hexagonal AgCu2Ga [#187]
functional: DFT (PBEsol)
mean density of states in a window of roughly ±0.2 eV centred on EF: 0.224 states/eV per atom
average Fermi velocity: 9.786 10⁵ m/s
G_Hill: 46.06 GPa
polycrystalline Young's modulus (Hill): 123.5 GPa
elastic tensor component C11: 189.1 GPa
elastic tensor component C12: 103.5 GPa

tetragonal BaLaIn2 [#123]
functional: OFR2
mean density of states in a window of roughly ±0.2 eV centred on EF: 0.664 states/eV per atom
average Fermi velocity: 4.334 10⁵ m/s

orthorhombic Ta2WNbC4 [#65]
functional: LAK
mean density of states in a window of roughly ±0.2 eV centred on EF: 0.326 states/eV per atom

tetragonal YRh2Sn [#139]
functional: hybrid DFT (HSE06)
mean density of states in a window of roughly ±0.2 eV centred on EF: 0.257 states/eV per atom
average Fermi velocity: 7.712 10⁵ m/s

Ta2GeSi3 [P4mm]
functional: DFT (r2SCAN)
mean density of states in a window of roughly ±0.2 eV centred on EF: 0.257 states/eV per atom
direction-averaged Drude plasma frequency: 5.703 eV
ωp (basal plane): 6.098 eV
ħω_p,c: 4.817 eV
product of resistivity and electron mean free path, averaged over directions: 13.18 10⁻¹⁶ Ω m²
(ρλ)_ab: 11.80 10⁻¹⁶ Ω m²

W4Nb3Mo [Cm], +1.5% biaxial strain in the (001) plane, other dimensions held
functional: hybrid DFT (HSE06)
mean density of states in a window of roughly ±0.2 eV centred on EF: 0.436 states/eV per atom
E(ε) − E(0): 13.27 meV/atom
average in-plane normal stress (+ tensile, − compressive): 8.296 GPa

monoclinic CuInPd [#11]
functional: DFT (LDA)
mean density of states in a window of roughly ±0.2 eV centred on EF: 0.268 states/eV per atom

tetragonal ZrAu2 [#139]
functional: DFT (PBEsol)
mean density of states in a window of roughly ±0.2 eV centred on EF: 0.543 states/eV per atom
average Fermi velocity: 2.487 10⁵ m/s
G_Hill: 36.42 GPa
polycrystalline Young's modulus (Hill): 101.9 GPa
elastic tensor component C11: 179.7 GPa
elastic tensor component C12: 175.9 GPa

orthorhombic V6Zn2C [#71], lattice parameters set to V6Al2C values
functional: DFT (LDA)
mean density of states in a window of roughly ±0.2 eV centred on EF: 0.713 states/eV per atom

OsOBr2 [Immm]
functional: HSE06+D3(BJ)
mean density of states in a window of roughly ±0.2 eV centred on EF: 0.176 states/eV per atom
average Fermi velocity: 10.12 10⁵ m/s

Ni2PdIn [P4/mmm], on the lattice of Ni2AuIn
functional: DFT (r2SCAN)
mean density of states in a window of roughly ±0.2 eV centred on EF: 0.774 states/eV per atom
spin polarization near EF: -59.91 %
highest spin moment of any atom: 0.432 μ_B

hexagonal ZrRhPt [#194]
functional: vdW-DF-cx
mean density of states in a window of roughly ±0.2 eV centred on EF: 0.604 states/eV per atom